Calculated properties

Task: estimate the r2SCAN+rVV10 result for cubic Rb2CuScCl6 (Fm-3m).
Answer: highest NQR line (Cl) 7.91 MHz

Q: What does r2SCAN+U give for cubic La2NiMnO6 (Fm-3m)?
A: The highest NQR line (O) is 1.19 MHz.

Task: estimate the r²SCAN result for cubic LiCa2CuH6 (Fm-3m).
Answer: highest NQR line (H) 0.019 MHz

Task: estimate the r²SCAN result for double perovskite Ba2YBiO6 (Fm-3m).
Answer: highest NQR line (O) 1.38 MHz